amorphous InGaZnO4 (a-InGaZnO4), O atom (neighbours Zn at 1.93 Å (which has 4 O), Ga at 1.95 Å (4 O), Zn at 2.11 Å (5 O), In at 2.22 Å (6 O); 3.79 Å from the defect) at interstitial H (charge -1; as H on metal; nearest metals Ga at 1.9 Å, In at 1.9 Å, Ga at 3.2 Å, Ga at 3.2 Å and Ga at 3.4 Å)
functional: LAK ΔSCF on r2SCAN geometries
remark: not checked against measurements; a learned potential made the glass; usually not the lowest form at this charge; includes a lasting rearrangement of the glass; without the cell's charged background, about 0.2 eV higher per unit of positive charge
core-level O 1s binding-energy shift (relative to its element's mean in the defect-free film): -0.60 eV